First-principles data

The (010) surface of monoclinic Ca2AlGeAs (P21/m) (8.5 Å film) was studied in GGA-PBEsol, where its computed band gap equals 0.3 eV.
A V_Sc^{0} center in hexagonal Sc2PAs (P63/mmc) (32-atom cell) was studied in GGA-PBEsol, where its density of states within about 0.4 eV of the Fermi level equals 0.319 states/eV per atom.
hexagonal KAs4O6Br (P6/mmm) was studied in DD-RSH-CAM, where its computed widest gap near the Fermi level equals 5.472 eV and its computed gap between filled and empty levels equals 5.472 eV.
Within r²SCAN+rVV10, an As_S center (next to 1 Nb and 2 Ta) in orthorhombic TaNb2WS8 (Pmm2) (1 in 16) is found to have a substitution energy of 2.5 eV.
Within LAK, a V_Ti^{0} center in tetragonal TiMoN (P4/nmm) (24-atom cell, from the pure elements) (remark: doubtful: it includes the strain energy of another functional's geometry) is found to have a formation energy of 3.7 eV.
The (100) surface of HfTaC2 (P4/nmm) (4.8 Å film) was studied in r²SCAN, where its computed band gap equals 0.0 eV.
A Ge_As center in a sheet of AsP (25% Ge) was studied in GGA-PBEsol (remark: doubtful), where its computed widest gap near the Fermi level equals 0.688 eV.
Within r²SCAN, the (001) surface of orthorhombic Ti2Rh (Cmcm) (10.9 Å film) is found to have a work function of 4.4 eV.
Ni2GaS3 (Cc) was studied in r²SCAN+rVV10, where its volume equals 17 Å³/atom.
Within r²SCAN+SOC, a V_Te^{0} center (site 1 of 2) in rhombohedral Y8ZnTe4Se3 (R-3m) (32-atom cell, from the pure elements) (remark: doubtful: it includes the strain energy of another functional's geometry) is found to have a formation energy of 4.2 eV.
Within GGA-PBEsol, Ti3GaC (P4/mbm) is found to have a bulk modulus of 166 GPa.
The (100) surface of monoclinic YCuSTe (P21/c) (12.4 Å film) was studied in MS1, where its electron affinity equals 3.4 eV.
Within HSE, tetragonal ScCuGa2 (P4/mmm) is found to have a density of states within about 0.4 eV of the Fermi level of 0.414 states/eV per atom.
cubic Pd3In7 (Im-3m) was studied in HISS, where its density of states within about 0.4 eV of the Fermi level equals 0.176 states/eV per atom.
Within PET-MAD-S 1.6 (machine-learned potential), tetragonal Ag3Cu2 (P4mm) is found to have a formation energy of 0.1 eV/atom.
Within rVV10, a two-dimensional crystal of tetragonal Ni5GaSe2 (I4/mmm) (2 layers) is found to have a work function of 4.9 eV.
Within r²SCAN, Cs2AgCuBr3Cl3 (Fmm2) is found to have an energy of mixing from Cs2AgCuBr6 and Cs2AgCuCl6 in the I4/mmm structure of 3.128 meV/atom.
Within TASK, Na2Sb2SeS3 (Pm) is found to have a hole mass (harmonic mean over directions) of 1.378 m_e and a median energy of the optical transitions of 4.732 eV.
An Au_Ag center in orthorhombic La2AgCu3 (Fmmm) (1 in 6) was studied in AM05 (remark: doubtful: it includes the strain energy of another functional's geometry), where its substitution energy equals -1.0 eV.
The (11-20) surface of trigonal ScCo2ZnGe2 (P-3m1) (7.9 Å film) was studied in r²SCAN-L, where its density of states within about 0.2 eV of the Fermi level equals 0.800 states/eV per atom.
Within HSE, tetragonal Cs3TcO4 (I-42m) is found to have a mean electron effective mass of 1.02 m_e.
Within GGA-PBEsol, HgZn2S3 (P3m1) is found to have a volume of 21 Å³/atom.
orthorhombic ZrPtNi2Pd2 (Imm2) was studied in r²SCAN, where its elastic Debye temperature equals 362.4 K.
Within PET-OMat-S (machine-learned potential), the (11-20) surface of rhombohedral Ru2PtNiAl4 (R-3m) (8.4 Å film) is found to have a surface energy of 1.7 J/m2.